DFT results

When Ni₃PtAl₄ (Im3̄m) is calculated with EAM (force field), the ΔH_mix relative to NiAl (Pm3̄m) and PtAl (Pm3̄m) is 10.39 meV per atom.